DFT results

## Be substituting for Zr in amorphous Ru50Zr50, site average
PBEsol on r²SCAN geometries results
remark: not checked against measurements; a learned potential made the glass; only 1 site gave a value; sites were chosen for an easy hop of the host's atom
binding energy to a neighbouring Zr vacancy (positive if they attract): -0.11 eV
barrier to hop into a neighbouring Zr vacancy: 0.23 eV

## Si on Zr's site in amorphous Ru50Zr50, mean over sites
RPBE on r²SCAN geometries results
remark: not checked against measurements; a learned potential made the glass; only 1 site gave a value; sites were chosen for an easy hop of the host's atom
binding energy to a neighbouring Zr vacancy (positive if they attract): 0.01 eV
barrier to hop into a neighbouring Zr vacancy: 0.21 eV